Simulation summary

compound & space group & system & theory & remark & result & lab value \\
\hline
TiCuAgF8 & P3m1 & - & PBEsol & - & total magnetic moment per atom 0.04 μB per atom & - \\
HfFePtSi$_{2}$ & I$\bar{4}$m2 & - & r2SCAN & without LO-TO splitting & top zone-centre optical mode 567 cm^-1 & - \\
Ag$_{3}$Cu$_{2}$NiSn$_{2}$ & R3m & at 12 GPa & LDA & - & theoretical band gap 0.00 eV & - \\
InS & Pnnm & sheared by +1.12% between the [010] and [100] axes & PBEsol & - & E$_{onset}$ (α = 10 μm⁻¹) 1.772 eV; reflectance at 589 nm 36.09 %; refractive index n (λ = 589 nm) 3.915; extinction coefficient k at 589 nm 0.587; refractive index n (λ = 193 nm) 1.754; extinction coefficient k at 193 nm 2.203 & - \\
Mg4SSe2Te & C222 & +1.6% uniaxial strain along [001], other dimensions held & HSE12s & - & theoretical E$_{g}$ (direct) 3.248 eV & - \\
B$_{3}$N$_{2}$As & P3m1 & - & PET-OMAD-S (machine-learned potential) & - & average volume per atom 8.2 A^3/atom & - \\
CrRh6Pt & P4/mmm & - & PBEsol+SOC & - & total magnetic moment per atom 0.08 μB per atom & - \\
Ru6Ge2Si & P-62m & - & rMS-RPBEl & - & formation energy per atom -0.11 eV/atom & - \\
HfZrTiS3Se3 & Cm & - & r2SCAN & - & median optical transition energy 2.812 eV & - \\
ZrScRu$_{7}$ & Cm & lattice parameters set to ZrScFe$_{7}$ values & r2SCAN & - & D(E) averaged from about 0.2 eV below to about 0.2 eV above E$_{F}$ 1.046 states/eV per atom & - \\
wolframite-type InVO$_{4}$ & P2/c & under biaxial strain of +1% in the (100) plane & PBEsol & - & theoretical band gap 1.59 eV & - \\
SrCoInO6 & P-31c & - & r2SCAN & - & crystal density 4.696 g/cm3; nearest-neighbor distance averaged over all atoms 1.934 angstrom; length of lattice vector a 5.301 angstrom; cell parameter along the c axis 10.38 angstrom; mean bond length between the In site and its 6 nearest neighbours 2.146 angstrom & - \\
GaB3N3P & Imm2 & - & rev-vdW-DF2 & - & formation energy per atom -0.33 eV/atom & - \\
Al$_{3}$SbAs$_{2}$ & P$\bar{3}$m1 & P$\bar{3}$m1 ordering, 17% unlike pairs & TM & - & formation energy per atom -0.13 eV/atom & - \\
cinnabar-type HgSe & - & sheared by +3.6% between the [11$\bar{2}$0] and [1$\bar{1}$00] axes & LDA & - & average electron effective mass 1.20 m₀ & unstrained HgSe (F-43m): electron mass = 0.03 m_e (density-of-states) \\
Au$_{3}$Sn & Pmmn & - & r2SCAN & - & average volume per atom 19.1 A^3/atom & - \\
MnAuCoGe & F-43m & - & MACE-MPA-0 (machine-learned potential) & - & average volume per atom 14.6 A^3/atom & - \\
Ba$_{3}$Ge$_{2}$Si$_{2}$ & Immm & - & r2SCAN & - & length of lattice vector a 4.192 angstrom; unit-cell parameter b 5.092 angstrom; cell parameter along the c axis 19.25 angstrom; crystal density 4.958 g/cm3; nearest-neighbor distance averaged over all atoms 2.884 angstrom; shortest Ge–X distance (X in the first shell) 2.495 angstrom & - \\
FeNb$_{2}$S$_{6}$ & Cm & uniaxial strain ∥ [010]: +1.6%, transverse dimensions constant & MS0 & doubtful & average electron effective mass 0.53 m₀ & - \\
spinel CuCr$_{2}$Te$_{4}$ & - & parallel spins & HSE06 & - & theoretical band gap 0.00 eV & - \\
Nb$_{5}$Pt$_{3}$ & P$\bar{4}$m2 & - & PET-MAD-S 1.6 (machine-learned potential) & without LO-TO splitting & top zone-centre optical mode 299 cm^-1 & - \\
D03-ordered Fe$_{3}$Al & - & uniaxial strain ∥ [110]: +1.5% & LDA (VWN) & - & total magnetic moment per atom 1.37 μB per atom & unstrained Fe3Al (Fm-3m): saturation moment per atom = 1.3 μB \\
C14H18Br2N2Pd & P-1 & at 4 GPa & HSE06+D3(BJ) & doubtful & hole effective mass m$_{h}$* harmonically averaged over directions 3.674 m₀ & - \\
AgW3 & Fm-3m & - & PBEsol & - & min. optical phonon freq. at Γ (imag. as negative) 93.05 cm^-1 & - \\
In$_{4}$SiO$_{8}$ & C2/m & lattice parameters set to Y$_{4}$SiO$_{8}$ values & r2SCAN & - & nearest-neighbor distance averaged over all atoms 1.979 angstrom; mean first-shell distance ⟨R⟩ for the In site 2.401 angstrom & - \\
MnFeSi$_{2}$ & Fm$\bar{3}$m & - & PBEsol & - & theoretical band gap 0.00 eV & - \\
Mo2C & Pbcn & +1% biaxial strain in the (100) plane & PBEsol & - & D(E) averaged from about 0.4 eV below to about 0.4 eV above E$_{F}$ 0.555 states/eV per atom; ΔE vs. the undeformed cell 3.355 meV atom⁻¹; mean biaxial stress (tension positive) 4.635 GPa & - \\
Hg2Cu2S3Te & Cm & - & PBEsol & - & average volume per atom 22.5 A^3/atom & - \\
CuFeBi & P4/nmm & uniaxial strain ∥ [001]: -0.8% & LDA & doubtful & spin-orbit-induced magnetic anisotropy energy (positive for an easy axis) -0.431 meV atom⁻¹; K$_{MCA}$ (> 0 for an easy axis) -4.291 MJ/m³ & - \\
InGa5Al2As8 & C2 & - & HSE06 & - & theoretical band gap 1.41 eV & - \\
CsKH$_{2}$Cl$_{4}$ & I422 & - & WC & - & theoretical band gap 5.32 eV & - \\
HfZrMoTiO8 & P222 & -0.8% uniaxial strain along [010] & sX-LDA & - & largest on-site spin moment 1.777 μ_B & - \\